First-principles data

With PBEsol, we obtain for a neutral vacant K site (VK) in KScSeTe (space group No. 160) (supercell size: 28 atoms, reference: pure elements) an E_f of 2.15 eV.
Calculations on a neutral O vacancy in Ca3RhFeO6 (space group R-3c) (44-atom cell, from the pure elements) with PBEsol yield an E_f of 3.50 eV.
With r2SCAN+D3(BJ), we obtain for a neutral vacant As site (VAs) (site 5 of 5) in In2Ga5P2As5 (space group No. 44) (supercell size: 28 atoms, reference: pure elements) an E_f of 3.25 eV.
Calculations on a neutral La vacancy in La2SeF2Cl2 (space group R-3m) (28-atom cell, from the pure elements) with rVV10 (remark: doubtful: the cell, or its vacuum, may be too small for this result) yield an E_f of 9.46 eV.